First-principles data

PBEsol run on Mo (Im3̄m), randomly distributed substitutional Ag on Mo sites, concentration of 3.0 per 100 host sites finished: d_min(Ag–Ag) = 2.70 Å, shortest Ag–Mo distance = 2.72 Å, d_min(Mo–Mo) = 2.60 Å